First-principles data

Q: What does MACE-MPA-0 (machine-learned potential) give for Zr$_{3}$Ru$_{2}$WSi$_{3}$ (Amm2)?
A: The polycrystalline shear modulus in the Voigt-Reuss-Hill approximation is 90.40 GPa, the Hill Young's modulus E$_{H}$ is 234.2 GPa and the highest phonon frequency at q = 0 for the cell used in the calculation is 380.0 1/cm.

Task: estimate the PBE result for In$_{3}$AlGa$_{2}$P$_{3}$As$_{3}$ (P31m).
Answer: polycrystalline shear modulus in the Voigt-Reuss-Hill approximation 32.34 GPa, Hill Young's modulus E$_{H}$ 81.66 GPa, highest phonon frequency at q = 0 for the cell used in the calculation 346.2 1/cm, mixing energy relative to InGaPAs and InAlPAs in the P3m1 structure 1.344 meV per atom, Poisson's ratio ν$_{H}$ in the Hill approximation 0.263 and Vickers hardness H$_{V}$ from an empirical formula 4.883 GPa

Q: What does GFN1-xTB (tight binding) give for Sn$_{2}$Ge$_{7}$Si$_{3}$ (P3m1)?
A: The polycrystalline shear modulus in the Voigt-Reuss-Hill approximation is 27.35 GPa, the Hill Young's modulus E$_{H}$ is 72.41 GPa, the elastic constant C$_{11}$ is 105.6 GPa, the elastic constant C$_{12}$ is 49.81 GPa, the elastic constant C$_{13}$ is 43.71 GPa and the elastic constant C$_{33}$ is 131.8 GPa.

Q: What does PET-OMat-S (machine-learned potential) give for InSb-I?
A: The polycrystalline shear modulus in the Voigt-Reuss-Hill approximation is 16.39 GPa, the Hill Young's modulus E$_{H}$ is 42.90 GPa, the elastic constant C$_{11}$ is 50.10 GPa, the elastic constant C$_{12}$ is 31.17 GPa, the elastic constant C$_{44}$ is 23.66 GPa and the Poisson's ratio ν$_{H}$ in the Hill approximation is 0.309.
As measured, it has a shear modulus of 23 GPa (isotropic average), a Young's modulus of 61.9 GPa (zincblende, isotropic polycrystal average), a C11 of 67.2 GPa (single crystal, 298 K, adiabatic), a C12 of 36.7 GPa (ZnS type, single crystal, adiabatic), a C44 of 30.71 GPa (single crystal, 300 K) and a Poisson's ratio of 0.27 (sphalerite).

Q: What does PET-OMat-S (machine-learned potential) give for Y$_{2}$Sc$_{2}$AlInN$_{6}$ (Cm)?
A: The polycrystalline shear modulus in the Voigt-Reuss-Hill approximation is 104.3 GPa, the Hill Young's modulus E$_{H}$ is 253.9 GPa, the highest phonon frequency at q = 0 for the cell used in the calculation is 627.4 1/cm, the mixing energy relative to Y$_{2}$Sc$_{3}$InN$_{6}$ and Y$_{2}$Al$_{3}$InN$_{6}$ in the C2/m structure is 37.06 meV per atom, the Poisson's ratio ν$_{H}$ in the Hill approximation is 0.218 and the longitudinal sound velocity v$_{l}$ (polycrystalline) is 7.259 km/s.

Task: estimate the MACE-MPA-0 (machine-learned potential) result for LaGe2TaO8 (I-4m2).
Answer: polycrystalline shear modulus in the Voigt-Reuss-Hill approximation 63.78 GPa, Hill Young's modulus E$_{H}$ 170.1 GPa, elastic constant C$_{11}$ 280.5 GPa, elastic constant C$_{12}$ 59.58 GPa, elastic constant C$_{13}$ 127.2 GPa and elastic constant C$_{33}$ 395.7 GPa

Q: What does MACE-MPA-0 (machine-learned potential) give for CuAu-ordered Al$_{0.5}$Ga$_{0.5}$As?
A: The polycrystalline shear modulus in the Voigt-Reuss-Hill approximation is 34.13 GPa, the Hill Young's modulus E$_{H}$ is 88.72 GPa, the mixing energy relative to GaAs and AlAs in the F-43m structure is -2.032 meV per atom, the Poisson's ratio ν$_{H}$ in the Hill approximation is 0.300, the longitudinal sound velocity v$_{l}$ (polycrystalline) is 5.240 km/s and the aggregate shear-wave velocity V$_{S}$ is 2.803 km/s.

Q: What does MACE-MPA-0+D3(BJ) (machine-learned potential) give for Ba4HfSnPb2O12 (I4/mmm)?
A: The polycrystalline shear modulus in the Voigt-Reuss-Hill approximation is 71.27 GPa, the Hill Young's modulus E$_{H}$ is 180.1 GPa and the highest phonon frequency at q = 0 for the cell used in the calculation is 717.5 1/cm.

Q: What does EAM (force field) give for Co6Cu (R-3m)?
A: The polycrystalline shear modulus in the Voigt-Reuss-Hill approximation is 60.80 GPa, the Hill Young's modulus E$_{H}$ is 162.5 GPa, the elastic constant C$_{11}$ is 275.7 GPa, the elastic constant C$_{12}$ is 123.8 GPa, the elastic constant C$_{13}$ is 98.60 GPa and the elastic constant C$_{33}$ is 293.8 GPa.

Task: estimate the SevenNet-l3i5 (machine-learned potential) result for Li$_{5}$Bi (R32).
Answer: polycrystalline shear modulus in the Voigt-Reuss-Hill approximation 8.44 GPa, Hill Young's modulus E$_{H}$ 22.56 GPa, elastic constant C$_{11}$ 35.53 GPa, elastic constant C$_{12}$ 20.95 GPa, elastic constant C$_{13}$ 13.35 GPa and elastic constant C$_{33}$ 39.91 GPa

Q: What does SevenNet-l3i5 (machine-learned potential) give for Al$_{2}$Sc$_{4}$InGaN$_{8}$ (Cmmm)?
A: The polycrystalline shear modulus in the Voigt-Reuss-Hill approximation is 121.2 GPa, the Hill Young's modulus E$_{H}$ is 304.5 GPa, the highest phonon frequency at q = 0 for the cell used in the calculation is 654.5 1/cm and the mixing energy relative to AlSc$_{2}$InN$_{4}$ and AlSc$_{2}$GaN$_{4}$ in the I4/mmm structure is -5.173 meV per atom.

Task: estimate the PBE+D3(BJ) result for HfZrSnSe$_{6}$ (P312) (remark: doubtful).
Answer: polycrystalline shear modulus in the Voigt-Reuss-Hill approximation 18.51 GPa, Hill Young's modulus E$_{H}$ 46.57 GPa, elastic constant C$_{11}$ 96.18 GPa, elastic constant C$_{12}$ 28.13 GPa, elastic constant C$_{13}$ 14.01 GPa and elastic constant C$_{33}$ 31.41 GPa

Task: estimate the PBE result for zinc-blende CdTe.
Answer: polycrystalline shear modulus in the Voigt-Reuss-Hill approximation 13.79 GPa, Hill Young's modulus E$_{H}$ 36.68 GPa, elastic constant C$_{11}$ 47.15 GPa, elastic constant C$_{12}$ 30.23 GPa, elastic constant C$_{44}$ 19.14 GPa and Poisson's ratio ν$_{H}$ in the Hill approximation 0.330
Experiment gives CdTe (F-43m) a shear modulus of 14.2 GPa, a Young's modulus of 37.3 GPa, a C11 of 53.3 GPa (cubic, single crystal, 300 K, ultrasonic or resonance frequency), a C12 of 36.81 GPa (zincblende, 298 K), a C44 of 19.6 GPa (zincblende, 77 K) and a Poisson's ratio of 0.41 (zincblende).

Task: estimate the SevenNet-0 (machine-learned potential) result for Be$_{2}$AlNi$_{3}$ (P-3m1).
Answer: polycrystalline shear modulus in the Voigt-Reuss-Hill approximation 32.55 GPa, Hill Young's modulus E$_{H}$ 92.28 GPa, highest phonon frequency at q = 0 for the cell used in the calculation 348.3 1/cm, mixing energy relative to BeNi and AlNi in the Pm-3m structure 13.52 meV per atom, Poisson's ratio ν$_{H}$ in the Hill approximation 0.417 and longitudinal sound velocity v$_{l}$ (polycrystalline) 6.127 km/s

Task: estimate the SevenNet-l3i5 (machine-learned potential) result for MgZnAl$_{4}$Se$_{8}$ (F-43m).
Answer: polycrystalline shear modulus in the Voigt-Reuss-Hill approximation 26.84 GPa, Hill Young's modulus E$_{H}$ 71.06 GPa, highest phonon frequency at q = 0 for the cell used in the calculation 379.3 1/cm, mixing energy relative to ZnAl$_{2}$Se$_{4}$ and MgAl$_{2}$Se$_{4}$ in the Fd-3m structure -0.080 meV per atom, Poisson's ratio ν$_{H}$ in the Hill approximation 0.324 and longitudinal sound velocity v$_{l}$ (polycrystalline) 4.833 km/s

Q: What does PET-MAD-S 1.6 (machine-learned potential) give for W$_{2}$S$_{3}$O$_{3}$ (Fmmm)?
A: The polycrystalline shear modulus in the Voigt-Reuss-Hill approximation is 60.16 GPa, the Hill Young's modulus E$_{H}$ is 160.1 GPa, the highest phonon frequency at q = 0 for the cell used in the calculation is 833.4 1/cm, the Poisson's ratio ν$_{H}$ in the Hill approximation is 0.331, the longitudinal sound velocity v$_{l}$ (polycrystalline) is 6.489 km/s and the aggregate shear-wave velocity V$_{S}$ is 3.264 km/s.